Calculated properties

gaseous Cu(PH3)⁻ (singlet, in loosely held pieces, anion of: (phosphine)copper) was studied in ωB97X-D3(BJ), where its distance between the copper and phosphorus atoms equals 4.147 Å. Within PBE0-D3(BJ), gaseous Cu(P(CH3)3)Cp is found to have a Cu-P bond length (central atom to ligand) of 2.111 Å, a Cu-C bond length (central atom to ligand) of 2.195 Å, an IAO atomic charge at the Cu center of 0.69 e and a Bader atomic charge at the Cu centre of 0.34 e.